Computed values

According to rev-vdW-DF2//r2SCAN+rVV10, the ligand transfer F* + TiCl4 → Cl* + TiFCl3, which hands Cl to a top Zr atom (originally bonded to 5 F and 3 O; already with 2 Cl in place of as many F) on fluorinated (-111)-oriented slab of monoclinic ZrO₂ with 18.0 × 10¹⁴ fluorine atoms per cm² (1.33 nm² cell) (remark: not checked against measurements; other bonds change too; the starting surface has a lower form; the surface is metastable, as it has a lower form) has an adsorption energy of the reactant in the initial state, negative when bound of -0.77 eV.
At the rev-vdW-DF2//r2SCAN+rVV10 level, the ligand transfer O* + Hacac → O-H* + acac*, which hands acac to a top Cu atom (originally bonded to 3 O) on bare CuO(111) (1.39 nm² cell) (remark: not checked against measurements; its electronic state is in doubt; r2SCAN+rVV10 distorts this crystal's cell) shows an adsorption energy of the reactant in the initial state, negative when bound of -0.82 eV and an E(product) − E(separated reactants) of -1.22 eV.
At the rev-vdW-DF2//r2SCAN+rVV10 level, the ligand transfer F* + SiCl4 → Cl* + SiFCl3, which hands Cl to a top Ga atom (originally bonded to 3 N and 3 F) on GaN(0001) with 3 F per 4 outermost Ga atoms (1.40 nm² cell) (remark: not checked against measurements; the polar slab has an unscreened field) shows an adsorption energy of the reactant in the initial state, negative when bound of -0.67 eV and an energy of reaction from isolated reactants to desorbed products, with the surface in its most stable structure found of -0.95 eV.
At the HSE06-D3(BJ)//r2SCAN+rVV10 level, the reaction Bi(CH3)3(g) → Bi(CH3)2* + CH3* (dissociative adsorption; Bi(CH3)2 goes to the As atom and CH3 to the Ga atom) at two bonded surface atoms (bare Ga and bare As) on bare GaAs(110) surface (1.35 nm² cell) (remark: not checked against measurements) shows a ΔE_ads before reaction (negative if bound) of -1.18 eV and an energy of the product relative to the separated reactants of -1.96 eV.